Computed values

We ran r2SCAN+rVV10 on rev-vdW-DF2 geometries on an ordered monolayer of the phosphonic acid C12H27O3P (R-PO(OH)2 → RPO3H* + ½ H2, R = dodecyl) on pristine (111) facet of Ni (remark: not checked against measurements; a small difference, which magnifies errors) and found that its ΔE per added molecule (3.21 → 3.85 molecules/nm², ΔE < 0 favorable) is -2.7 eV and its ΔE per added molecule (3.85 → 4.81 molecules/nm², ΔE < 0 favorable) is -3.0 eV.
We ran GGA-PBEsol on the band of the rock of CH3 bonded to C (mixed with the twist of CH2 bonded to C and Ga; bend of OH bonded to Ga and Hf; 4 modes per cell) at the reacting site after the step O-H* + GaEt3 → O-GaEt2* + C2H6 on hydroxylated m-HfO<sub>2</sub>(-111) with 2.3 terminal and 2.3 bridging OH groups per nm² (1.3 nm² surface cell) (remark: not checked against measurements; the product may have lower forms; rough, from few k-points) and found that its total in-plane IR intensity per cell (both components added) is 200 km/mol.
When a C atom (in C2H5Zn; bonded to 3 H and C) of reacted ZnEt2 (split into C2H5Zn (on C and Si) and C2H5 (on Si)) on bare (11-20) face of 4H-SiC (surface concentration Γ = 0.93 nm⁻²) is calculated with r2SCAN+rVV10 (remark: other products may be lower), the interatomic distance between bonded C and H atoms is 1.09 Å, the bond length d(C-C) is 1.53 Å and the height above the topmost non-hydrogen atom of the adsorbate-free surface is 2.7 Å.
When gaseous RhCp(NH3) (name: ammine(cyclopentadienyl)rhodium) is calculated with G0W0@ωB97X-D3(BJ)//ωB97X-D3(BJ) (remark: not checked against measurements), the binding energy of occupied level 13 counted down from the HOMO, degenerate levels counted once is 13.5 eV, the binding energy of occupied level 14 counted down from the HOMO, degenerate levels counted once is 16.8 eV, the binding energy of occupied level 15 counted down from the HOMO, degenerate levels counted once is 17.4 eV, the binding energy of occupied level 16 counted down from the HOMO, degenerate levels counted once is 17.7 eV, the binding energy of occupied level 17 counted down from the HOMO, degenerate levels counted once is 21.7 eV and the binding energy of occupied level 18 counted down from the HOMO, degenerate levels counted once is 26.0 eV.